First-principles data

[PBEsol] Ni3Pt2Pd2Mn [P4/nmm], (2+2) SL: density = 13.32 g/cm³, mean distance to the nearest neighbour = 2.601 Å, lattice constant a = 3.789 Å, lattice constant c = 14.48 Å, mean distance from Pt to its 12 nearest neighbours = 2.643 Å, mean distance from Pd to its 12 nearest neighbours = 2.637 Å
[HSE06] ZrSn [Cmcm]: density of states within about 0.4 eV of the Fermi level = 0.379 states/eV per atom